First-principles data

Task: estimate the WC result for ScIn2AlN4 [Pm] (remark: doubtful: it includes the strain energy of another functional's geometry).
Answer: ΔH_f -0.8 eV/atom